Computed values

AM05 predicts that TiAl5TaCr2 in Cm has a density of electronic states g(E) within roughly 0.2 eV on either side of the Fermi level of 0.611 states/eV per atom.
r²SCAN gives a nanosheet of WSO6 a density of electronic states g(E) within roughly 0.2 eV on either side of the Fermi level of 0.213 states/eV per atom.
r²SCAN predicts that Ge6SiC in P3m1 has a density of electronic states g(E) within roughly 0.2 eV on either side of the Fermi level of 0.059 states/eV per atom.
HSE06 gives GaSe in Fm-3m a density of electronic states g(E) within roughly 0.2 eV on either side of the Fermi level of 0.400 states/eV per atom and an average Fermi velocity of 9.778 10⁵ m/s.
TPSS predicts that HfZrSnS6 in P3m1 has a density of electronic states g(E) within roughly 0.2 eV on either side of the Fermi level of 0.374 states/eV per atom.
HLE17 gives V3WCo2Ge3 in Amm2 a density of electronic states g(E) within roughly 0.2 eV on either side of the Fermi level of 0.902 states/eV per atom.
BLYP predicts that Sc5Ni in C2/m (at 4 GPa) has a density of electronic states g(E) within roughly 0.2 eV on either side of the Fermi level of 1.300 states/eV per atom.
vdW-DF2 predicts that Sn2C5Si in Pmm2 has a density of electronic states g(E) within roughly 0.2 eV on either side of the Fermi level of 0.304 states/eV per atom.